## Hf$_{0.5}$Zr$_{0.5}$O$_2$, tetragonal, S.G. P42/nmc, cation sites 6.25% Al and 3.12% W, unstressed, disorder represented by a single Zr$_{15}$Hf$_{14}$Al$_2$WO$_{64}$ quasirandom cell
r2SCAN+rVV10 results
remark: the tetragonal cell is distorted, and is tetragonal only on average
cell volume per cation: 33.37 Å3

## gaseous ZnF2, N$_2$ bath gas at 100 Pa, reactant at 10 Pa
unimolecular rate theory on CCSD(T)//PBE0-D3(BJ) results
remark: the same calculation in ωB97M-V missed its lab check on main-group rates
log10 of the upper limit to the total single-step unimolecular decomposition rate in s⁻¹ at 100 °C: -58.8
log10 of the upper limit to the total single-step unimolecular decomposition rate in s⁻¹ at 200 °C: -44.0
log10 of the upper limit to the total single-step unimolecular decomposition rate in s⁻¹ at 300 °C: -34.5
log10 of the upper limit to the total single-step unimolecular decomposition rate in s⁻¹ at 400 °C: -27.8

## interstitial O in amorphous Ga-Zn oxide (Ga:Zn = 1:1), at a site where it rests at charge 0 as a peroxide ion, with O bonded to Ga at 1.94 Å, Zn at 2.05 Å, Zn at 2.06 Å, and O bonded to Zn at 1.95 Å, Zn at 2.33 Å, Zn at 2.41 Å
HISS results
remark: a learned potential made the glass; not checked against measurements, and a related check on crystals missed; a single hole may be bound too weakly; one site in one model
charge-state transition level (0/−) under the CBM: 1.53 eV
charge-state transition level (−/2−) under the CBM: 2.01 eV
charge-state transition level (0/−) referenced to the VBM: 1.93 eV
charge-state transition level (−/2−) referenced to the VBM: 1.45 eV

## amorphous Ta$_2$O$_5$ surface bearing 4.7 OH groups per nm², MoCl5 adsorbed, supercell area of 1.27 nm²
HSE06-D3(BJ)//r2SCAN+rVV10 results
remark: not checked against measurements; includes a surface proton's move; one patch of a glass that a learned potential made; the slab has a lower form
molecular ΔE$_{ads}$ (negative for binding): -2.78 eV